Simulation summary

| crystal | space group | system | functional | remark | result |
|---|---|---|---|---|---|
| one palladium atom incorporated on the cobalt sublattice of CoSi at 3.0 Å below the Co/Si-terminated (100) face | - | - | BEEF-vdW on rescaled rev-vdW-DF2 geometries | the same calculation in rev-vdW-DF2 missed its lab check on pure metals | ΔE_seg (this site minus the equivalent site at 4.3 Å depth) -0.12 eV |
| Ag | Fm-3m | interstitial He at the intrinsic stacking fault on (111) | PBEsol on rescaled r2SCAN geometries (VASP) | not checked against measurements | minimum segregation energy over the fault sites (E_seg < 0 when bound) -0.052 eV |